First-principles data

[DFT-HSE06] ordered Cd₀.₇₅Zn₀.₂₅Se in P-43m: calculated band gap E_g = 1.63 eV
[AMSET without the carriers' screening of phonons (r2SCAN's bands fitted to HSE06's, with spin-orbit coupling)] Ag2HgSiTe4 in I-4, temperature: 600, bands: hse06, carriers: holes, doping: 19: thermoelectric power from AMSET for 10¹⁹ holes/cm³ at 600 K = 379 uV/K, p-type PF_max (AMSET, 600 K) = 14.0 μW/(cm K²), maximum p-type power factor along the best axis at 600 K from AMSET = 14.3 μW/(cm K²), AMSET p-type PF_best/PF_worst at 600 K and the optimal doping for the best axis = 1.0, peak p-type ZT at 600 K with an assumed lattice thermal conductivity = 0.57
[r2SCAN, intrinsic part, bands filled at 300 K] HfTe₂ in P-3m1: SHC for spin along the spin-current direction (r2SCAN) = 66 ħ/e S/cm, spin-Hall conductivity (SHC) at the r²SCAN level = -28 ħ/e S/cm
[HSE06 with spin-orbit coupling] Sr₃AlSbO₇ in I4mm: HSE06 spin splitting at the conduction band minimum = 0.000 meV, E_g (HSE06+SOC) = 3.13 eV, HSE06 spin-splitting energy ΔE at the VBM = 0.000 meV, offset of the smallest direct gap above the band gap from the HSE06 hybrid functional with spin-orbit interaction = 0.58 eV, valence-band-edge valley splitting calculated with HSE06 = 0.000 meV
[Boltzmann equation in r2SCAN+U, with Cr's mass set to 69.7] cochromite (CoCr₂O₄), temperature: 300, mass of: Cr, mass: 69.7: mean fractional linewidth ⟨Γ/ω⟩ at T = 300 K from the phonon BTE (r2SCAN+U, one element assigned a different mass) = 0.45 %, κ_C/(κ_P + κ_C) at T = 300 K (phonon BTE, r2SCAN+U, mass substitution on one element) = 1.01 %, four-phonon scattering fraction for heat-carrying phonons at 300 K (BTE, r2SCAN+U, one element's mass changed) = 3.1 %, mean free path above which phonons carry half of the heat at 300 K (Boltzmann transport equation, r²SCAN+U, altered mass for one element) = 238.0 nm
[Boltzmann equation in r2SCAN+U] LiNbO3-type NiTiO₃ (remark: without scattering by spins): κ_L,max/κ_L,min at 300 K from the r²SCAN+U phonon BTE = 1.01, minimum over directions of the lattice thermal conductivity κ_l at 300 K from Boltzmann transport using r2SCAN with a Hubbard U correction = 13.29 W/(m·K), isotropically averaged lattice contribution to the thermal conductivity at 300 K (DFT+U, r2SCAN functional) = 13.33 W/(m·K)
[DFT-r2SCAN] cubic SrSnO₃: ρ_calc = 6.31 g/cm³, energy relative to the most stable decomposition products = 35 meV per atom, cohesive energy per atom = 5.16 eV per atom; vs expt.: SrSnO3 (perovskite, Pnma): density = 6.434 g/cm³ (from unit-cell volume)
[DFT-r2SCAN] Nb3Al2 in P4/mbm: net spin moment = 0.00 μB per atom
[DFT-r2SCAN] CuV₂Te₄(11-4) surface in C2/m: WF = 5.14 eV
[DFT-HSE06] La4In4O11 in P1: calculated smallest direct gap = 2.23 eV
[DFT-r2SCAN] Ta₂NbAu₂ in I4/mmm: incompressibility = 203 GPa
[r2SCAN+rVV10, without spin-orbit coupling, over all directions] CdIn₄P₄S in R3m: CBM effective mass = 0.10 m_0
[r2SCAN+rVV10] KTa₂Se₄ in Pm: formation energy from the elements = -1.04 eV per atom
[DFT-r2SCAN] Sc₃In₅(221) surface in Cmmm: specific surface energy = 0.89 J/m²
[strained cells' stresses (r2SCAN)] ScNbPd₂Sn₂ in R3m: input longitudinal modulus for the AMSET calculation = 201 GPa
[DFT-HSE06] Cd₃SeS₂ in Fdd2: calculated band gap E_g = 1.89 eV